r2SCAN meta-GGA run on Cr2Ru (space group Fd-3m), at 4.5 GPa finished: DOS within ~0.2 eV of EF = 0.734 states/eV per atom
GGA-PBEsol run on Y2Pt3Pd3 (space group Pmmm) finished: DOS within ~0.2 eV of EF = 0.719 states/eV per atom